First-principles data

| compound | system | theory | remark | mean length of the bonds involved in the stretch [angstrom] |
|---|---|---|---|---|
| α-cristobalite SiO2(101) with 4.9 single silanols per nm² | band of the antisymmetric Si-O stretch of O bonded to La and two Si (mixed with the Si-O stretch of O bonded to La and Si; one mode per cell) at the reacting site before the step La-O-H* + Hf(NMe2)4 → La-O-Hf(NMe2)3* + HNMe2 (earlier: LaCp3 binds at O-H and loses Cp as CpH, then H2O replaces the grafted group's Cp with OH, releasing CpH (twice)), 1.6 nm² cell | rev-vdW-DF2 | other bonds also changed, which the equation doesn't show | 1.659 |
| β-Si3N4(0001) with surface densities of 6.0 nm⁻² for OH and 6.0 nm⁻² for NH | band of the antisymmetric Si-N stretch of NH bonded to two Si (mixed with the bend of OH bonded to Si; one mode per cell) at the reacting site after the step O-H* + HfCl4 → O-HfCl3* + HCl, computational cell 1.5 nm² in area | rev-vdW-DF2 | the product may have lower forms | 1.708 |
| pristine Ru(0001) slab | band of the C-O stretch of O bonded to C and Ru (the lower in wavenumber of 2 such; one mode per cell) at the reacting site after the step W(CO)6 → W(CO)5* + CO*, computational cell 1.0 nm² in area | PBEsol | the product may have lower forms | 1.241 |
| GaAs(110) slab with a single H adsorbed on every top-layer As and a single OH on every top-layer Ga | band of the symmetric Si-C stretch of CH3 bonded to Si (one mode per cell) at the reacting site after the step O-H* + SiMe3(NMe2) → O-SiMe3* + HNMe2, computational cell 1.4 nm² in area | rev-vdW-DF2 | the product may have lower forms | 1.881 |